formula, symmetry, functional, largest spin moment within a sphere [μB]
NiCoSe6, P-1, r²SCAN, 0.73